At the DFT-HSE06 level, ZnS2H2 [Fdd2] shows a magnetic moment of 0.00 μB per atom. According to DFT-r2SCAN, Rh2ZrY [Fm-3m] has a magnetic moment of 0.00 μB per atom.